At the HSE06 level, the (100) surface of RbNaS [P4/nmm] (ending in RbNaS over RbNaS, from the bulk band edges) shows a VBM depth below vacuum of 4.35 eV.
According to r2SCAN+rVV10, the (001) face of Ca3MgTe4 [P4/mmm, tetragonal] (MgTe-terminated, with CaTe beneath, from the bulk band edges) has a VBM depth below vacuum of 5.54 eV.
According to r2SCAN, the (101) face of BaLa2PtO5 [P4/mbm, tetragonal] (La-terminated, with 2 O beneath, from the bulk band edges) has a VBM depth below vacuum of 3.81 eV.
According to r2SCAN, the (311) face of B1 GaN (terminated by half a layer of N, with Ga beneath, from the bulk band edges) has a VBM depth below vacuum of 6.06 eV. In experiments on GaN (P63mc), the ionisation energy is 7.5 eV (p-type; sum of electron affinity and band gap).
At the r2SCAN level, the (100) face of MgV2O6 [C2/c, monoclinic] (O-terminated, with O, V and O beneath, from the bulk band edges) shows a VBM depth below vacuum of 9.70 eV.
At the r2SCAN+rVV10 level, the (101) face of BeGeSb2 [I-42d, tetragonal] (terminated by half a layer of Sb, with Be beneath, from the bulk band edges) shows a VBM depth below vacuum of 4.33 eV.
At the HSE06 level, the (110) surface of ZnIn2Se4 [I-4] (ending in half a plane of ZnIn over Se, from the bulk band edges) shows a VBM depth below vacuum of 6.25 eV.
At the r2SCAN+rVV10 level, the (110) face of chalcopyrite InAlAs2 [I-42d, tetragonal] (As-terminated, with InAl beneath, from the bulk band edges) shows a VBM depth below vacuum of 5.38 eV.